Relaxed structures from a DFT study of Sn on Ga's site at the threading edge (a-type) dislocation in GaN (P63mc)

They can include metastable forms and reference structures, such as a clean host or a free molecule. Learned potentials proposed many of the starting structures, and made any amorphous part.

The defect in the dipole's cell (Ga339N340Sn, charge -1), relaxed in r2SCAN:
680
Lattice="27.1075 0 -0.0001 1.6682 27.6389 -0.0003 0 0 10.3674" pbc="T T T"
Ga 16.055 0.322 0
Ga 12.658 0.532 -0.001
Ga 21.26 19.51 0.037
Ga 17.288 22.623 -0.001
Ga 22.799 25.017 0.003
Ga 19.314 25.16 0.011
N 18.036 8.441 1.945
N 21.161 8.379 1.944
N 24.295 8.405 1.944
N 27.407 8.525 1.943
N 14.946 8.585 1.943
N 3.336 8.744 1.936
N 11.931 8.801 1.933
N 6.161 9.151 1.889
N 9.116 9.189 1.884
N 19.645 11.194 1.935
N 22.708 11.164 1.934
N 16.613 11.335 1.937
N 25.761 11.254 1.935
N 1.656 11.465 1.935
N 13.623 11.544 1.935
N 4.588 11.778 1.921
N 10.69 11.823 1.919
N 7.635 11.922 1.916
N 21.186 13.938 1.921
N 24.218 13.973 1.923
N 18.178 14.078 1.927
N 27.204 14.189 1.931
N 15.201 14.301 1.934
N 3.06 14.464 1.931
N 12.225 14.523 1.931
N 6.099 14.626 1.93
N 9.18 14.643 1.93
N 22.709 16.658 1.897
N 19.718 16.791 1.912
N 25.667 16.893 1.921
N 16.765 17.059 1.929
N 1.523 17.177 1.933
N 4.56 17.346 1.936
N 13.771 17.255 1.934
N 7.641 17.412 1.937
N 10.725 17.381 1.937
N 21.295 19.505 1.912
N 24.099 19.549 1.888
N 18.402 19.804 1.915
N 27.016 19.883 1.928
N 15.389 19.983 1.933
N 2.963 20.057 1.938
N 12.315 20.112 1.941
N 6.072 20.151 1.942
N 9.2 20.17 1.943
N 24.977 22.477 1.942
N 28.252 22.692 1.946
N 4.385 22.832 1.949
N 19.446 0.147 1.968
N 22.799 0.148 1.966
N 16.043 0.317 1.964
N 26.216 0.32 1.961
N 2.519 0.512 1.962
N 12.653 0.507 1.964
N 5.913 0.68 1.967
N 9.269 0.681 1.968
N 17.819 2.92 1.962
N 21.131 2.868 1.96
N 24.45 2.912 1.96
N 0.721 3.059 1.96
N 14.456 3.075 1.962
N 4.14 3.257 1.965
N 11.053 3.276 1.966
N 7.6 3.458 1.98
N 19.52 5.623 1.955
N 22.77 5.612 1.954
N 16.257 5.712 1.957
N 26.043 5.683 1.956
N 2.264 5.841 1.96
N 12.943 5.881 1.96
N 5.683 6.113 1.972
N 9.531 6.156 1.971
N 20.517 22.462 1.975
N 17.293 22.619 1.955
N 14.057 22.791 1.95
N 7.615 22.901 1.951
N 10.836 22.887 1.951
N 22.792 24.981 1.979
N 19.279 25.206 1.969
N 26.292 25.218 1.962
N 2.589 25.422 1.957
N 15.893 25.388 1.958
N 5.938 25.571 1.958
N 9.247 25.621 1.959
N 12.552 25.555 1.959
Ga 22.662 18.462 2.538
Ga 19.796 18.643 2.536
Ga 18.909 21.605 2.544
Ga 19.466 2 2.589
Ga 22.792 2.002 2.589
Ga 16.103 2.149 2.59
Ga 26.169 2.155 2.591
Ga 2.468 2.345 2.594
Ga 12.716 2.344 2.593
Ga 5.899 2.534 2.597
Ga 9.299 2.537 2.597
Ga 21.14 4.711 2.589
Ga 17.868 4.763 2.589
Ga 24.418 4.754 2.589
Ga 0.635 4.891 2.59
Ga 14.559 4.909 2.589
Ga 4.028 5.088 2.596
Ga 11.176 5.111 2.595
Ga 7.594 5.318 2.633
Ga 19.579 7.465 2.589
Ga 22.736 7.454 2.589
Ga 25.89 7.521 2.59
Ga 16.441 7.551 2.59
Ga 1.905 7.661 2.592
Ga 13.346 7.702 2.591
Ga 4.933 7.873 2.593
Ga 10.343 7.911 2.591
Ga 21.168 10.216 2.587
Ga 24.259 10.242 2.588
Ga 18.089 10.28 2.588
Ga 15.051 10.428 2.588
Ga 27.325 10.362 2.589
Ga 3.227 10.581 2.587
Ga 12.059 10.64 2.585
Ga 6.145 10.944 2.587
Ga 9.143 10.973 2.585
Ga 19.647 13.025 2.581
Ga 22.709 12.992 2.581
Ga 25.763 13.083 2.584
Ga 16.63 13.176 2.583
Ga 1.656 13.303 2.585
Ga 13.647 13.389 2.584
Ga 4.62 13.59 2.588
Ga 10.675 13.632 2.587
Ga 7.645 13.719 2.588
Ga 21.18 15.757 2.567
Ga 24.235 15.788 2.574
Ga 18.178 15.915 2.572
Ga 27.223 16.021 2.582
Ga 15.214 16.149 2.581
Ga 3.084 16.291 2.587
Ga 6.116 16.442 2.589
Ga 12.219 16.35 2.587
Ga 9.178 16.461 2.589
Ga 25.643 18.707 2.579
Ga 16.852 18.909 2.574
Ga 1.484 19.011 2.584
Ga 13.824 19.091 2.584
Ga 4.54 19.174 2.587
Ga 7.641 19.239 2.588
Ga 10.747 19.209 2.587
Ga 26.714 21.692 2.581
Ga 15.636 21.808 2.572
Ga 2.805 21.88 2.583
Ga 12.426 21.942 2.584
Ga 6.018 21.981 2.586
Ga 9.224 22.001 2.586
Ga 20.936 24.173 2.581
Ga 24.612 24.282 2.59
Ga 17.538 24.435 2.574
Ga 28.05 24.509 2.585
Ga 14.186 24.619 2.583
Ga 4.298 24.661 2.586
Ga 7.604 24.735 2.587
Ga 10.886 24.721 2.586
Ga 22.781 26.865 2.587
Ga 19.369 27.025 2.583
Ga 26.214 27.052 2.588
Ga 2.523 27.25 2.589
Ga 15.976 27.217 2.589
Ga 5.915 27.41 2.59
Ga 12.598 27.395 2.589
Ga 9.26 27.464 2.59
Ga 7.65 8.438 2.715
Ga 23.725 21.217 2.676
N 21.142 4.726 4.547
N 17.87 4.779 4.548
N 24.419 4.772 4.547
N 0.631 4.915 4.548
N 14.565 4.928 4.549
N 16.45 7.546 4.535
N 19.582 7.463 4.537
N 22.736 7.454 4.537
N 25.885 7.52 4.535
N 1.889 7.654 4.531
N 13.367 7.688 4.53
N 4.902 7.849 4.522
N 10.381 7.882 4.519
N 7.655 8.146 4.509
N 21.168 10.203 4.529
N 24.264 10.229 4.53
N 18.084 10.264 4.53
N 27.334 10.346 4.529
N 15.044 10.406 4.53
N 3.239 10.561 4.526
N 12.051 10.618 4.525
N 6.162 10.899 4.504
N 9.13 10.931 4.501
N 19.638 13.001 4.52
N 22.715 12.972 4.52
N 16.612 13.149 4.524
N 25.782 13.062 4.522
N 1.677 13.281 4.525
N 13.629 13.363 4.526
N 4.639 13.564 4.519
N 10.66 13.607 4.519
N 7.647 13.696 4.515
N 21.178 15.724 4.503
N 24.258 15.761 4.506
N 18.154 15.879 4.51
N 27.241 16.001 4.52
N 15.196 16.121 4.524
N 3.101 16.269 4.525
N 12.205 16.329 4.526
N 6.123 16.426 4.526
N 9.173 16.444 4.526
N 22.721 18.409 4.461
N 19.736 18.571 4.472
N 25.638 18.699 4.507
N 16.839 18.88 4.518
N 1.486 18.994 4.528
N 13.817 19.073 4.53
N 4.543 19.163 4.532
N 7.641 19.231 4.533
N 10.742 19.198 4.533
N 23.55 21.311 4.521
N 18.869 21.586 4.526
N 26.691 21.699 4.537
N 15.633 21.803 4.535
N 2.801 21.884 4.54
N 12.426 21.942 4.541
N 6.017 21.985 4.541
N 9.223 22.004 4.542
N 17.537 24.468 4.549
N 28.047 24.534 4.549
N 14.184 24.639 4.549
N 4.298 24.682 4.549
N 10.885 24.736 4.549
N 7.603 24.751 4.549
N 19.465 2.027 4.555
N 22.796 2.029 4.554
N 16.103 2.179 4.554
N 26.172 2.189 4.551
N 2.47 2.38 4.556
N 12.714 2.375 4.558
N 5.901 2.558 4.566
N 9.297 2.559 4.566
N 4.025 5.116 4.558
N 11.181 5.136 4.558
N 7.597 5.328 4.591
N 20.973 24.246 4.563
N 24.616 24.318 4.557
N 22.786 26.899 4.563
N 19.373 27.065 4.555
N 26.218 27.091 4.553
N 2.526 27.285 4.552
N 15.973 27.251 4.555
N 5.917 27.437 4.555
N 12.594 27.42 4.556
N 9.259 27.486 4.556
Ga 24.051 19.58 5.145
Ga 24.924 22.471 5.148
Ga 19.443 0.171 5.183
Ga 22.799 0.175 5.18
Ga 16.045 0.34 5.186
Ga 26.215 0.354 5.181
Ga 2.519 0.544 5.182
Ga 12.656 0.533 5.183
Ga 5.915 0.7 5.182
Ga 9.273 0.698 5.183
Ga 17.818 2.94 5.18
Ga 21.13 2.885 5.18
Ga 24.45 2.935 5.179
Ga 0.72 3.09 5.18
Ga 14.46 3.099 5.181
Ga 4.14 3.29 5.181
Ga 11.056 3.305 5.18
Ga 7.602 3.466 5.182
Ga 19.521 5.631 5.178
Ga 22.768 5.622 5.178
Ga 16.262 5.721 5.176
Ga 26.038 5.695 5.176
Ga 2.257 5.855 5.173
Ga 12.952 5.89 5.171
Ga 5.686 6.138 5.169
Ga 9.529 6.185 5.167
Ga 18.038 8.434 5.179
Ga 21.161 8.376 5.179
Ga 24.293 8.402 5.179
Ga 27.403 8.516 5.18
Ga 14.953 8.571 5.179
Ga 3.33 8.725 5.18
Ga 11.943 8.779 5.178
Ga 6.196 9.096 5.16
Ga 9.092 9.134 5.157
Ga 19.641 11.184 5.178
Ga 22.709 11.156 5.178
Ga 25.768 11.242 5.179
Ga 16.607 11.319 5.178
Ga 1.667 11.447 5.178
Ga 13.617 11.523 5.176
Ga 4.61 11.751 5.174
Ga 10.675 11.796 5.173
Ga 7.638 11.898 5.172
Ga 21.182 13.926 5.173
Ga 24.225 13.961 5.177
Ga 18.167 14.061 5.175
Ga 27.217 14.173 5.175
Ga 15.19 14.281 5.174
Ga 3.079 14.443 5.177
Ga 12.213 14.503 5.177
Ga 6.109 14.61 5.178
Ga 9.177 14.628 5.178
Ga 22.711 16.64 5.172
Ga 19.706 16.759 5.169
Ga 25.669 16.885 5.169
Ga 16.761 17.04 5.17
Ga 1.531 17.158 5.177
Ga 13.767 17.237 5.178
Ga 4.567 17.333 5.18
Ga 7.644 17.403 5.18
Ga 10.723 17.368 5.18
Ga 18.428 19.769 5.173
Ga 26.995 19.868 5.174
Ga 2.955 20.048 5.18
Ga 15.406 19.968 5.178
Ga 6.071 20.148 5.181
Ga 12.324 20.103 5.181
Ga 9.203 20.166 5.181
Ga 17.303 22.627 5.174
Ga 28.233 22.698 5.17
Ga 4.379 22.842 5.178
Ga 14.074 22.795 5.178
Ga 7.617 22.908 5.18
Ga 10.844 22.892 5.18
Ga 22.787 25.014 5.19
Ga 19.28 25.234 5.196
Ga 26.282 25.25 5.181
Ga 2.584 25.449 5.18
Ga 15.902 25.407 5.182
Ga 5.938 25.591 5.181
Ga 9.251 25.635 5.181
Ga 12.559 25.57 5.181
Ga 21.275 19.236 5.281
Ga 20.396 22.539 5.288
N 22.799 0.148 7.149
N 16.044 0.316 7.15
N 26.217 0.322 7.144
N 2.52 0.513 7.145
N 12.652 0.508 7.147
N 17.819 2.92 7.145
N 21.131 2.868 7.144
N 24.45 2.912 7.144
N 0.722 3.06 7.144
N 14.457 3.075 7.146
N 4.14 3.258 7.149
N 19.52 5.623 7.138
N 22.769 5.613 7.138
N 16.257 5.712 7.141
N 26.043 5.683 7.14
N 2.264 5.841 7.144
N 12.943 5.881 7.144
N 18.036 8.441 7.128
N 21.161 8.38 7.128
N 24.295 8.406 7.128
N 27.406 8.526 7.127
N 14.946 8.585 7.127
N 3.336 8.744 7.12
N 11.931 8.801 7.117
N 6.16 9.151 7.073
N 9.116 9.189 7.068
N 19.646 11.196 7.119
N 22.707 11.166 7.118
N 16.614 11.336 7.12
N 25.759 11.257 7.119
N 1.656 11.465 7.119
N 13.623 11.543 7.118
N 4.587 11.778 7.105
N 10.69 11.823 7.103
N 7.635 11.922 7.099
N 21.186 13.944 7.105
N 24.215 13.98 7.109
N 18.179 14.082 7.111
N 27.203 14.189 7.114
N 15.2 14.3 7.116
N 3.06 14.463 7.115
N 12.225 14.523 7.115
N 6.099 14.625 7.113
N 9.18 14.643 7.113
N 22.704 16.681 7.09
N 19.719 16.802 7.095
N 25.666 16.892 7.102
N 16.764 17.055 7.11
N 1.522 17.176 7.117
N 4.56 17.346 7.119
N 13.771 17.255 7.118
N 7.641 17.412 7.121
N 10.725 17.38 7.12
N 21.278 19.525 7.07
N 24.101 19.546 7.061
N 18.39 19.794 7.094
N 27.016 19.884 7.114
N 15.385 19.984 7.117
N 2.964 20.057 7.121
N 12.314 20.112 7.124
N 6.072 20.151 7.125
N 9.2 20.17 7.126
N 20.462 22.464 7.122
N 25.009 22.493 7.101
N 17.272 22.625 7.117
N 28.262 22.696 7.123
N 4.388 22.833 7.131
N 14.053 22.792 7.13
N 7.616 22.901 7.134
N 10.835 22.887 7.133
N 26.296 25.222 7.145
N 2.591 25.424 7.14
N 15.891 25.389 7.143
N 5.939 25.572 7.141
N 9.247 25.621 7.143
N 12.551 25.556 7.142
N 19.446 0.146 7.152
N 5.913 0.681 7.151
N 9.269 0.682 7.151
N 11.053 3.276 7.15
N 7.6 3.458 7.163
N 5.683 6.113 7.156
N 9.531 6.156 7.155
N 22.796 24.978 7.161
N 19.277 25.209 7.156
Ga 18.845 21.592 7.744
Ga 19.466 1.999 7.774
Ga 22.792 2.002 7.773
Ga 16.103 2.148 7.776
Ga 26.169 2.156 7.774
Ga 2.469 2.346 7.777
Ga 12.716 2.344 7.777
Ga 5.899 2.534 7.78
Ga 9.299 2.537 7.78
Ga 21.14 4.711 7.773
Ga 17.868 4.763 7.773
Ga 24.418 4.754 7.772
Ga 0.635 4.892 7.774
Ga 14.559 4.909 7.774
Ga 4.028 5.088 7.78
Ga 11.176 5.111 7.779
Ga 7.594 5.318 7.817
Ga 19.579 7.465 7.773
Ga 22.736 7.454 7.773
Ga 25.89 7.521 7.774
Ga 16.441 7.552 7.774
Ga 1.904 7.662 7.776
Ga 13.346 7.702 7.775
Ga 4.933 7.873 7.777
Ga 10.343 7.911 7.774
Ga 21.168 10.217 7.771
Ga 24.258 10.243 7.772
Ga 18.09 10.281 7.772
Ga 15.052 10.428 7.772
Ga 27.324 10.364 7.773
Ga 3.226 10.581 7.771
Ga 12.059 10.639 7.769
Ga 6.145 10.944 7.77
Ga 9.143 10.973 7.769
Ga 19.648 13.027 7.767
Ga 22.707 12.994 7.766
Ga 25.761 13.087 7.769
Ga 16.631 13.177 7.768
Ga 1.655 13.303 7.769
Ga 13.647 13.388 7.768
Ga 4.619 13.59 7.772
Ga 10.675 13.632 7.771
Ga 7.644 13.718 7.771
Ga 21.179 15.763 7.757
Ga 24.23 15.797 7.765
Ga 18.18 15.919 7.763
Ga 27.221 16.02 7.766
Ga 15.213 16.146 7.765
Ga 3.084 16.29 7.771
Ga 12.219 16.35 7.771
Ga 6.116 16.442 7.773
Ga 9.178 16.46 7.772
Ga 22.663 18.492 7.752
Ga 19.779 18.651 7.755
Ga 25.645 18.702 7.764
Ga 16.839 18.902 7.761
Ga 1.485 19.01 7.769
Ga 13.82 19.091 7.769
Ga 4.541 19.173 7.771
Ga 7.641 19.239 7.772
Ga 10.745 19.209 7.771
Ga 26.736 21.699 7.764
Ga 15.624 21.809 7.764
Ga 2.811 21.881 7.766
Ga 12.423 21.942 7.767
Ga 6.019 21.981 7.769
Ga 9.223 22.001 7.769
Ga 20.95 24.179 7.769
Ga 24.624 24.284 7.775
Ga 17.533 24.434 7.766
Ga 28.054 24.511 7.768
Ga 14.184 24.62 7.768
Ga 4.3 24.662 7.769
Ga 7.604 24.735 7.771
Ga 10.886 24.721 7.77
Ga 22.783 26.865 7.772
Ga 19.37 27.024 7.783
Ga 26.216 27.055 7.771
Ga 15.975 27.218 7.774
Ga 2.525 27.251 7.773
Ga 5.916 27.411 7.773
Ga 12.597 27.395 7.773
Ga 9.26 27.465 7.774
Ga 7.649 8.438 7.899
Ga 23.824 21.219 7.858
N 19.464 2.021 9.739
N 22.797 2.031 9.738
N 16.107 2.168 9.739
N 26.173 2.192 9.735
N 2.471 2.382 9.739
N 12.715 2.374 9.741
N 5.901 2.558 9.749
N 9.297 2.56 9.75
N 21.142 4.725 9.731
N 17.871 4.777 9.732
N 24.419 4.774 9.731
N 0.631 4.917 9.732
N 14.567 4.925 9.733
N 4.025 5.117 9.742
N 11.181 5.135 9.742
N 16.45 7.545 9.719
N 19.582 7.463 9.721
N 22.735 7.454 9.721
N 25.885 7.521 9.719
N 1.889 7.655 9.715
N 13.368 7.687 9.714
N 4.902 7.85 9.705
N 10.381 7.882 9.702
N 7.654 8.146 9.693
N 21.168 10.204 9.713
N 24.263 10.231 9.713
N 18.085 10.264 9.714
N 27.332 10.348 9.713
N 15.045 10.406 9.713
N 3.239 10.562 9.71
N 12.051 10.617 9.708
N 6.162 10.899 9.688
N 9.13 10.931 9.685
N 19.64 13.004 9.704
N 22.713 12.976 9.704
N 16.614 13.149 9.708
N 25.776 13.069 9.707
N 1.676 13.28 9.709
N 13.628 13.36 9.71
N 4.639 13.564 9.703
N 10.66 13.606 9.702
N 7.647 13.696 9.699
N 21.177 15.732 9.686
N 24.24 15.781 9.694
N 18.161 15.883 9.698
N 27.239 15.999 9.704
N 15.192 16.114 9.708
N 3.101 16.269 9.709
N 12.203 16.327 9.71
N 6.123 16.426 9.709
N 9.172 16.444 9.709
N 22.68 18.466 9.661
N 19.74 18.581 9.673
N 25.643 18.694 9.691
N 16.81 18.859 9.7
N 1.491 18.993 9.711
N 13.806 19.071 9.714
N 4.545 19.162 9.716
N 7.64 19.23 9.717
N 10.738 19.197 9.717
N 23.697 21.321 9.682
N 18.718 21.563 9.686
N 26.737 21.706 9.722
N 15.597 21.808 9.724
N 2.816 21.884 9.723
N 12.412 21.943 9.724
N 6.02 21.985 9.725
N 9.22 22.004 9.725
N 21.019 24.213 9.737
N 24.637 24.325 9.742
N 17.535 24.464 9.736
N 28.057 24.538 9.733
N 14.181 24.642 9.733
N 4.301 24.683 9.732
N 10.883 24.737 9.733
N 7.604 24.752 9.732
N 22.793 26.902 9.746
N 19.383 27.029 9.748
N 26.223 27.098 9.737
N 2.528 27.288 9.735
N 15.974 27.25 9.738
N 5.918 27.438 9.739
N 12.594 27.422 9.74
N 9.259 27.487 9.74
N 7.597 5.328 9.775
Ga 6.196 9.096 10.344
Ga 9.092 9.134 10.34
Ga 22.688 16.693 10.347
Ga 24.059 19.58 10.338
Ga 18.394 19.76 10.343
Sn 20.797 22.089 10.327
Ga 19.442 0.162 10.366
Ga 22.802 0.177 10.364
Ga 26.218 0.358 10.365
Ga 2.521 0.546 10.366
Ga 5.915 0.701 10.366
Ga 9.273 0.699 10.366
Ga 17.818 2.936 10.364
Ga 21.129 2.883 10.363
Ga 24.451 2.937 10.363
Ga 0.721 3.092 10.364
Ga 14.463 3.093 10.364
Ga 4.14 3.291 10.365
Ga 11.057 3.305 10.364
Ga 7.602 3.467 10.366
Ga 19.521 5.631 10.361
Ga 22.768 5.622 10.361
Ga 16.263 5.719 10.36
Ga 26.038 5.696 10.36
Ga 2.257 5.856 10.357
Ga 12.953 5.888 10.355
Ga 5.686 6.138 10.353
Ga 9.53 6.185 10.351
Ga 18.039 8.434 10.362
Ga 21.161 8.377 10.362
Ga 24.293 8.404 10.363
Ga 27.402 8.518 10.364
Ga 14.953 8.57 10.363
Ga 3.329 8.726 10.364
Ga 11.943 8.778 10.361
Ga 19.642 11.186 10.361
Ga 22.708 11.159 10.361
Ga 25.765 11.247 10.362
Ga 16.608 11.32 10.361
Ga 1.666 11.447 10.362
Ga 13.616 11.522 10.36
Ga 4.609 11.751 10.358
Ga 10.675 11.795 10.357
Ga 7.638 11.898 10.356
Ga 21.182 13.937 10.356
Ga 24.218 13.976 10.358
Ga 18.171 14.067 10.357
Ga 27.216 14.173 10.36
Ga 15.189 14.278 10.358
Ga 3.078 14.442 10.361
Ga 12.213 14.502 10.361
Ga 6.109 14.61 10.361
Ga 9.176 14.628 10.361
Ga 19.719 16.793 10.351
Ga 25.666 16.884 10.355
Ga 16.758 17.03 10.355
Ga 1.53 17.157 10.36
Ga 13.766 17.236 10.361
Ga 4.566 17.332 10.364
Ga 7.643 17.402 10.364
Ga 10.722 17.368 10.364
Ga 27 19.869 10.355
Ga 2.958 20.048 10.363
Ga 15.394 19.97 10.359
Ga 6.071 20.148 10.365
Ga 12.318 20.104 10.364
Ga 9.201 20.166 10.365
Ga 24.993 22.489 10.35
Ga 28.259 22.704 10.359
Ga 4.387 22.843 10.363
Ga 14.058 22.797 10.363
Ga 7.617 22.909 10.364
Ga 10.839 22.893 10.364
Ga 26.293 25.26 10.365
Ga 15.906 25.406 10.364
Ga 2.589 25.453 10.364
Ga 5.94 25.593 10.364
Ga 9.25 25.637 10.365
Ga 12.558 25.572 10.364
